compound & space group & functional & N(EF) with SOC [per eV per atom] \\
\hline
La2MgCoSn & P4/mmm, tetragonal & r2SCAN & 0.42 \\